With HISS, we obtain for interstitial H near the interface of HfO2 on In-terminated InP(001) (1.5 Å into the InP from interface 2, the lower cation-terminated (001) face of InP against HfO2, bonded to 1 P at charge +1, bonded to 1 P at charge -1) (remark: one site in one model; one charge is only metastable; the same calculation in HSE06 missed its lab check) a +1/-1 trap level above the InP valence band edge of 1.92 eV.

Calculations on the tantalum interstitial in diamond cubic Si (charge +1, spin 1, about C3v symmetry, nucleus: Si with 4 Si at 2.33 to 2.46 Å and 1 Ta at 2.44 Å, 2.44 Å from the atom with the most spin) with r²SCAN on HSE06 geometries (remark: the ground state is unsure; sensitive to the k-mesh; the isotropic part lacks core polarization) yield an isotropic ²⁹Si hyperfine parameter A_iso of 9.50 MHz and an anisotropic ²⁹Si hyperfine constant b (A∥ = a + 2b) of 0.02 MHz.

With PBE0-D3(BJ), we obtain for gaseous AlEt3(CO) a shortest Al–C bond distance between the central atom and a ligand of 1.982 Å, a largest Al-C separation between central Al and a ligand C of 2.194 Å, an IAO partial charge of the central Al atom of 0.92 e and a Bader partial charge on the Al centre of 2.31 e.

With PBEsol + Boltzmann transport, we obtain for Al-terminated CsCl-type NiAl(100) with 3.8 O atoms per nm², deposited at random and annealed (mean of 2 samples, 131 Å² surface cell) (remark: the same calculation in r2SCAN missed its lab check on pure metals) a diffusivity of surface scattering, 1 - p (0 if perfectly specular) of 0.763 and a dρ/d(1/t) per surface in the thick-film limit of 8.74 μΩ cm nm.

Calculations on the fcc Rh Σ83(735)[11-2] STGB with RPBE (remark: not checked against measurements) yield an ideal work of separation of 3.00 J m-2.

With HSE06 at r²SCAN's lattice, we obtain for a pair made of an oxygen antisite on the nitrogen site and a substitutional carbon impurity at the nitrogen site in sinoite (Si2N2O) (charge +1, C1 symmetry) a mean C–Si distance (defect C to 3 Si neighbours) of 1.805 Å and a mean O–Si distance (defect O to 3 Si neighbours) of 1.780 Å.

Calculations on the gas-phase reaction Rh(hfac)(chd) + NH3 → Rh(NH2)(chd) + Hhfac (chd: 1,3-cyclohexadiene, hfac: hexafluoroacetylacetonato) with ωB97M-V//PBE0-D3(BJ) (remark: not checked against measurements) yield an enthalpy of reaction at 298 K of 168.2 kJ/mol, a Δ_rG (298 K, 1 bar) of 153 kJ/mol, a Δ_rG (500 K, 1 bar) of 141 kJ/mol and a Δ_rG (700 K, 1 bar) of 129 kJ/mol.

With LAK + Boltzmann transport with a constant mean free path, we obtain for Y3Ag3Ga8 in Immm (r2SCAN structure, axes a < b < c) (remark: the same calculation in r2SCAN missed its lab check) an effective carrier density derived from the magnitude of the averaged Hall coefficient at 295 K of 0.550 ×10²² cm⁻³ and a ratio of Hall mobility to mean free path (in nm) at 295 K of 3.43 cm2/V·s.

Calculations on LaPd2Ga2 in P4/nmm (r2SCAN structure) with HSE06 + Boltzmann transport with a constant mean free path (remark: not checked against measurements; a lower, magnetic state may exist) yield an orbital contribution to the transverse MR ratio (3-axis avg., B·λ = 100 T·nm) of 3.1 %, an orbital contribution to the transverse MR ratio (3-axis avg., B·λ = 1000 T·nm) of 74 %, a longitudinal orbital MR (three-axis average, field × mean free path = 100 T nm) of 1.5 % and a longitudinal orbital MR (three-axis average, field × mean free path = 1000 T nm) of 24 %.

With r²SCAN+rVV10, we obtain for an isolated Bi adatom on Cu(111) a minimum adatom–Cu distance at the TS of the lowest-barrier hop of 2.55 Å, a saddle-point height over the outermost atom of the clean surface, lowest-energy hopping path of 2.10 Å, a Bader charge at the transition state of the lowest-barrier hop of 0.14 e and an absolute value of the Hirshfeld-projected spin moment on the adatom, easiest-hop TS of 0.00 μB.

Calculations on a free-standing ZrO2 slab (parent phase: polar orthorhombic Pca21, orientation: (111), cation layers: 5) (polar axis c, at +3% biaxial strain, bare) with LDA on r²SCAN+rVV10 geometries (remark: not checked against measurements) yield an energy of the corresponding bulk at the same strain with respect to unstrained monoclinic (P21/c) bulk of 137.1 meV per cation and a vacuum level offset ΔE_vac (positive polar face minus negative polar face) of -0.34 eV.

Calculations on a Ga atom (neighbours O at 1.81, 1.83, 1.85 and 2.00 Å; nearest metal Ga at 2.83 Å; 2.19 Å from the defect) at an O vacancy (charge +2; the missing O was bonded to 2 In and 1 Ga; nearest metals In at 2.1 Å, In at 2.2 Å, Ga at 2.2 Å, In at 3.2 Å and In at 3.9 Å) in non-crystalline In–Ga–Zn oxide with [In]:[Ga]:[Zn] = 4:1:1 with HSE06 on r²SCAN geometries (remark: such values missed their lab check; a learned potential made the glass) yield a ⁷¹Ga C_Q of 32.3 MHz and a quadrupole asymmetry parameter η of 0.49.